Crystal & Space group & measured & Theory & Formation enthalpy [eV/atom] \\
\hline
WC-type NbN & P-6m2 & NbN (phase not stated): formation enthalpy -236.4 kJ/mol (298.15 K) & LDA & -1.58 \\